Simulation summary

PW91 gives PbCd2SeTe2 in Imm2 a CBM effective mass of 0.35 m₀.